Computed values

the reaction Al(hfac)(CH3)* → Al(hfac)* + CH3* on Ru(0001) (hfac: hexafluoroacetylacetonate) was studied in optB88-vdW//rev-vdW-DF2 (remark: this method puts whole depositions too far uphill), where its reaction energy for separately adsorbed reactants and products equals 0.29 eV. Within r2SCAN+rVV10//rev-vdW-DF2, MoO(OH)I2* → MoO2I2* + H* on Mo(111) (remark: this method puts whole depositions too far uphill; a bond is so stretched that an adsorbate may be little more than its pieces) is found to have a reaction energy for separately adsorbed reactants and products of -0.66 eV.